Simulation summary

reaction hfac* → CF3C(O)CC(CF3)O* + H* on Al/Cu-terminated η2-CuAl(001) (axes b < c < a), hfac: hexafluoroacetylacetonate by rev-vdW-DF2 (remark: this method missed its lab check; a much lower path may exist) => activation barrier from the adsorbed reactant 1.77 eV
CH<sub>3</sub>OH* dissociation into CH<sub>3</sub>* and OH* on Ru(0001) with 2.0 preadsorbed CH<sub>2</sub>CHCHCH<sub>2</sub> per nm², simulation cell of 1.02 nm² in the surface plane by RPBE//rev-vdW-DF2 (remark: a structure isn't fully relaxed; a lower path, on which other bonds change too, may exist; the reactant is unbound in this method, so this means little) => activation barrier from the adsorbed reactant 1.22 eV
surface dissociation step NHNH(ad) → 2 NH(ad) on rhodium(100) by r²SCAN+rVV10//rev-vdW-DF2 (remark: the same calculation in rev-vdW-DF2 missed its lab check) => activation barrier from the adsorbed reactant 0.91 eV, energy of the transition state relative to the gas-phase reactant -2.57 eV
CHCHCHCCH* → CHCCH* + C<sub>2</sub>H<sub>2</sub>* on Co/Si-terminated CoSi<sub>2</sub>(110) by r²SCAN+rVV10//rev-vdW-DF2 (remark: the same calculation in rev-vdW-DF2 missed its lab check) => activation barrier from the adsorbed reactant 1.77 eV
reaction Al(acac)* → Al* + acac* on Al-terminated NiAl(100), acac: acetylacetonate by r²SCAN+rVV10//rev-vdW-DF2 (remark: the same calculation in rev-vdW-DF2 missed its lab check; DFT didn't follow the whole path) => activation barrier from the adsorbed reactant 0.56 eV
elementary step Hf(NH<sub>3</sub>)I* → Hf(NH<sub>3</sub>)* + I* at the Hf/N-terminated (100) surface of HfN by optB88-vdW//rev-vdW-DF2 (remark: the same calculation in rev-vdW-DF2 missed its lab check; the top lies below the separated reactants or products) => activation barrier from the adsorbed reactant 0.30 eV
reaction H2* → 2 H* on Ru/Si-terminated CsCl-type RuSi(110) precovered with 14.4 H per nm², simulation cell of 0.97 nm² in the surface plane by RPBE//rev-vdW-DF2 (remark: getting through the layer probably has a higher barrier) => activation barrier from the adsorbed reactant 0.19 eV, reverse activation barrier from the separately adsorbed products 0.10 eV, energy of the transition state relative to the gas-phase reactant 0.20 eV
H loss from cyclo[CH<sub>2</sub>CH<sub>2</sub>CH<sub>2</sub>CH<sub>2</sub>CH]* to the surface, giving cyclo[CH<sub>2</sub>CH<sub>2</sub>CH<sub>2</sub>CHCH]* + H*, on Pt(111) by RPBE//rev-vdW-DF2 => activation barrier from the adsorbed reactant 0.62 eV
decomposition of adsorbed Mo(acac)3 to adsorbed Mo(acac)2 and adsorbed acetylacetonate on the molybdenum (110) surface precovered with 9.1 oxygen atoms per square nanometer, 1.75 nm² cell, acac: acetylacetonate by optB88-vdW//rev-vdW-DF2 (remark: the same calculation in rev-vdW-DF2 missed its lab check on clean surfaces' barriers; a lower path may have been missed) => activation barrier from the adsorbed reactant 0.21 eV, energy of the transition state relative to the gas-phase reactant -4.36 eV
reaction Ir(cyclo[C(CH<sub>2</sub>)CHCHCHCH])* → Ir* + cyclo[C(CH<sub>2</sub>)CHCHCHCH]* on Ir(211) precovered with 3.7 O per nm², simulation cell of 1.09 nm² in the surface plane by r²SCAN+rVV10//rev-vdW-DF2 (remark: the same calculation in rev-vdW-DF2 missed its lab check on clean surfaces' barriers; the barrier may be far too high, as the path may not begin at the reactant's lowest pose; the layer rearranges into a higher form than its reference, and a lower one may exist; DFT didn't follow the whole path) => activation barrier from the adsorbed reactant 1.80 eV, reverse activation barrier from the separately adsorbed products 1.45 eV
reaction Ir(cyclo[CCHCHCHCH])* → Ir* + cyclo[CCHCHCHCH]* on Si-terminated IrSi(011) (axes b < a < c) precovered with 15.3 Si per nm², simulation cell of 1.57 nm² in the surface plane by rev-vdW-DF2 (remark: this method missed its lab check on clean surfaces' barriers; an adsorbed state may be short-lived; the saddle has no imaginary mode on a rigid slab; the layer is metastable) => activation barrier from the adsorbed reactant 1.08 eV
reaction Zr(CH3O)(MeCp)(CH3)* → Zr(CH3O)(MeCp)* + CH3* on Al-terminated D023-ZrAl3(110) by rev-vdW-DF2 (remark: this method missed its lab check) => activation barrier from the adsorbed reactant 0.30 eV
reaction Al(Me-amd)I* → Al(Me-amd)* + I* on Al/Cu-terminated θ-CuAl2(101), Me-amd: N,N'-dimethylacetamidinate by RPBE//rev-vdW-DF2 (remark: the top lies below the separated reactants or products) => activation barrier from the adsorbed reactant -0.14 eV
the reaction Al(Me-amd)I* → Al(Me-amd)* + I* on Al-terminated Ni2Al3(10-11), Me-amd: N,N'-dimethylacetamidinate by rev-vdW-DF2 (remark: this method missed its lab check) => activation barrier from the adsorbed reactant 0.42 eV
the reaction Ti(C6H6)* → Ti* + C6H6* on N/Ti-terminated TiN(100) by rev-vdW-DF2 (remark: this method missed its lab check) => activation barrier from the adsorbed reactant 1.85 eV
H<sub>2</sub>* decomposition into 2 H* over H-covered, Si-terminated tetragonal WSi<sub>2</sub>(112) (9.6 H/nm² before reaction), simulation cell of 1.24 nm² in the surface plane by rev-vdW-DF2 (remark: this method missed its lab check on clean surfaces' barriers) => activation barrier from the adsorbed reactant 1.37 eV, energy of the transition state relative to the gas-phase reactant 1.29 eV, energy of the transition state less that on the clean surface, both relative to the gas 0.70 eV
Al–N(CH<sub>3</sub>)<sub>2</sub> bond scission in adsorbed Al(N(CH<sub>3</sub>)<sub>2</sub>)2(EtCp) giving Al(N(CH<sub>3</sub>)<sub>2</sub>)(EtCp)* + N(CH<sub>3</sub>)<sub>2</sub>* on IrAl(110) with mixed Al/Ir termination by r²SCAN+rVV10//rev-vdW-DF2 (remark: the same calculation in rev-vdW-DF2 missed its lab check; an adsorbate's ring lies on the surface, and has nearly left its metal) => activation barrier from the adsorbed reactant 1.15 eV
splitting of chemisorbed MoOBr<sub>4</sub> into adsorbed MoOBr<sub>3</sub> and a bromine adatom on Si-terminated Mo<sub>5</sub>Si<sub>3</sub>(110) by optB88-vdW//rev-vdW-DF2 (remark: the same calculation in rev-vdW-DF2 missed its lab check) => activation barrier from the adsorbed reactant 0.08 eV, energy of the transition state relative to the gas-phase reactant -3.68 eV
elementary step AlCl3* → AlCl2* + Cl* on CoAl(110) (Al/Co termination, PF3 precoverage 3.3 nm⁻²), A = 0.91 nm² by r²SCAN+rVV10//rev-vdW-DF2 (remark: the same calculation in rev-vdW-DF2 missed its lab check on clean surfaces' barriers; the slab's lower magnetic state isn't used; further bonds break past the saddle) => activation barrier from the adsorbed reactant 0.41 eV, energy of the transition state relative to the gas-phase reactant -1.89 eV, energy of the transition state less that on the clean surface, both relative to the gas -0.03 eV
reaction Al(C2H5)3* → Al(C2H5)2* + C2H5* on Al-terminated γ-TiAl(110) precovered with 3.7 N(CH3)2 per nm², simulation cell of 1.37 nm² in the surface plane by rev-vdW-DF2 (remark: this method missed its lab check on clean surfaces' barriers; it may split as it lands; the barrier may be far too high, as the path may not begin at the reactant's lowest pose; the layer rearranges into a higher form than its reference, and a lower one may exist; getting through the layer probably has a higher barrier) => activation barrier from the adsorbed reactant 0.78 eV
elementary step SiH<sub>2</sub>F* → SiH<sub>2</sub>* + F* on the Si-terminated ZrSi<sub>2</sub>(021) surface, axes c < a < b by optB88-vdW//rev-vdW-DF2 (remark: the same calculation in rev-vdW-DF2 missed its lab check) => activation barrier from the adsorbed reactant 0.76 eV
reaction Ni(Me-amd)2* → Ni(Me-amd)* + Me-amd* on Ni/Si-terminated NiSi(111) precovered with 1.3 Me-amd per nm², 1.54 nm² cell, Me-amd: N,N'-dimethylacetamidinate by r²SCAN+rVV10//rev-vdW-DF2 (remark: the same calculation in rev-vdW-DF2 missed its lab check on clean surfaces' barriers; the surface itself rearranges) => activation barrier from the adsorbed reactant 0.65 eV, energy of the transition state relative to the gas-phase reactant -3.95 eV, energy of the transition state less that on the clean surface, both relative to the gas 1.14 eV